Computed values

At the r2SCAN+rVV10//rev-vdW-DF2 level, the reaction Rh(CH2CHCH2)(CO)2* → Rh(CH2CHCH)(CO)2* + H* on Rh(100) (remark: the same calculation in rev-vdW-DF2 missed its lab check; it probably has a faster way to split) shows a barrier height from the adsorbed reactant to the transition state of 0.34 eV and an apparent activation energy relative to the gas-phase reactant of -4.02 eV.